DFT results

## RbLi2O3 in Imm2
PBEsol results
mean atomic volume: 14.1 A^3/atom

## SnGeSi6 in Pm
optPBE-vdW results
mean atomic volume: 22.7 A^3/atom